Compound  Symmetry  Case  Functional  Conduction-band effective mass [m0]
KSrSb  P6<sub>3</sub>/mmc  -  SCAN+rVV10  0.32
Bi<sub>2</sub>Se<sub>2</sub>S  R3m  -  rev-vdW-DF2  0.16
YAlTa<sub>2</sub>O<sub>8</sub>  I-4  -  GGA-PBEsol  1.32
Cs2Hg2Br2I3Cl  Pm  -1.6% uniaxial strain along [001]  GGA-PBEsol  0.59
C5H5NO3S  P21/c  at 4 GPa  LDA  1.69
Au<sub>3</sub>TaS<sub>3</sub>Te  R3m  -  r²SCAN  0.25
Cu₂ZnTiS₄  Pmn2₁  -  BLYP  1.55
BaBi<sub>2</sub>O<sub>4</sub>  Fd-3m  on the lattice of BaLu2O4  GGA-PBEsol  0.40